Calculated properties

* the reaction Ru(C2H5)Cp(CO)2* → Ru(C2H5)Cp(CO)* + CO* on Ru(0001) precovered with 7.5 H per nm², 1.59 nm² cell: rev-vdW-DF2 (remark: this method missed its lab check on clean surfaces' barriers) activation barrier from the adsorbed reactant 0.08 eV, energy of the transition state relative to the gas-phase reactant -2.51 eV, energy of the transition state less that on the clean surface, both relative to the gas 0.17 eV